{"formula": "hexagonal gallium nitride (GaN)", "sg": "P63mc", "case": "B4 structure, fully relaxed (pure) shear in the (10-11)[-12-10] system", "xc": "DFT-r2SCAN", "separation of the gallium–nitrogen neighbours most extended by the load when sheared to 17.5% strain [Å]": 2.007, "separation of the gallium–nitrogen neighbours most extended by the load when sheared to 21% strain [Å]": 2.022, "separation of the gallium–nitrogen neighbours most extended by the load when sheared to 24.5% strain [Å]": 2.041, "separation of the gallium–nitrogen neighbours most extended by the load when sheared to 28% strain [Å]": 2.062, "separation of the gallium–nitrogen neighbours most extended by the load when sheared to 31.5% strain [Å]": 2.080, "separation of the gallium–nitrogen neighbours most extended by the load when sheared to 33.2% strain [Å]": 2.090}